{"compound": "the reaction RuCp2* → Ru(Cp)* + (Cp)* on Ru(0001) precovered with 1.9 (Cp) per nm²", "system": "1.59 nm² cell", "method": "r2SCAN+rVV10//rev-vdW-DF2", "remark": "the same calculation in rev-vdW-DF2 missed its lab check on clean surfaces' barriers; DFT didn't follow the whole path; it binds differently on the clean surface; the clean surface's value is doubtful", "ETS(covered) − ETS(clean), both relative to the gas phase [eV]": 0.74}
{"compound": "Mo(C6H6)2_ads → Mo(C6H6)_ads + C6H6_ads on the Mo(110) slab (areal density of preadsorbed C6H6 = 1.7 nm⁻²)", "system": "1.75 nm² surface supercell", "method": "optB88-vdW//rev-vdW-DF2", "remark": "the same calculation in rev-vdW-DF2 missed its lab check on clean surfaces' barriers; the clean surface's value is doubtful; DFT didn't follow the whole path; it binds differently on the clean surface", "ETS(covered) − ETS(clean), both relative to the gas phase [eV]": -0.15}
{"compound": "reaction Rh(acac)3* → Rh(CH3C(O)CHC(CH2)O)(acac)2* + H* on Rh(111) precovered with 15.9 Si per nm²", "system": "1.57 nm² cell, acac: acetylacetonate", "method": "optB88-vdW//rev-vdW-DF2", "remark": "the same calculation in rev-vdW-DF2 missed its lab check on clean surfaces' barriers; it binds differently on the clean surface; the clean surface's cell may differ in width", "ETS(covered) − ETS(clean), both relative to the gas phase [eV]": 2.78}